Calculated properties

[r2SCAN] Ge₃PSc₈Se₄ [R3̄m]: d_NN(Sc–P) = 2.67 Å, d_NN(Sc–Ge) = 2.68 Å, d_NN(Sc–Se) = 2.79 Å